rearranged fluorinated (-111)-oriented monoclinic ZrO<sub>2</sub> surface with F, after adsorption of 6.0 × 10¹⁴ HF molecules/cm², 1.33 nm² cell
functional: r²SCAN+rVV10
remark: a rebuilt layer, which a real surface needn't reach; from a provisional projection
initial-state average ICOHP of the back bonds to Zr left unbroken, for surface O that gains 1 added H neighbors: -4.75 eV
⟨ICOHP⟩ of intact O–Zr backbonds, after modification, surface O with 1 added H: -3.80 eV